Simulation summary

formula & symmetry & theory & remark & result \\
\hline
GaFe$_2$Y$_2$Ge$_2$Si & Amm2, orthorhombic & r2SCAN & - & bulk modulus 105 GPa \\
Ta$_2$Sc$_2$N & C2/m, monoclinic & r2SCAN & - & formation energy -0.8 eV per atom \\
InTe$_2$ & P2$_1$/c, monoclinic & r²SCAN+rVV10 & - & formation energy -0.3 eV per atom \\
HfFe$_2$Se$_4$ & C2/m, monoclinic & r²SCAN+rVV10 & - & density 7.01 g/cm³; energy above competing phases 99 meV/atom; cohesive energy 4.69 eV/atom \\
Mn$_2$O$_3$(01-12) surface & R-3, rhombohedral & r²SCAN+U & perhaps lowered by a distortion & surface energy 1.2 J/m² \\
Ge$_2$S$_3$ & R-3, rhombohedral & r²SCAN+rVV10 & - & volume 24 Å³ per atom \\
ZrSbAs & C2/m, monoclinic & r²SCAN+rVV10 & - & volume 22 Å³ per atom \\
Co$_2$LaAs$_3$ & P2$_1$, monoclinic & r²SCAN+rVV10 & - & volume 19 Å³ per atom \\
Mo$_9$Ge & C2/m, monoclinic & r2SCAN & - & formation energy 0.0 eV per atom \\
Co$_2$V$_3$Si & Fd-3m, cubic & r2SCAN & - & formation energy -0.3 eV per atom \\
CoPd5Pb4Se4 & P2/m & r2SCAN & - & formation energy -0.4 eV per atom \\
CaIr3 & Pc & r2SCAN & - & volume 18 Å³ per atom \\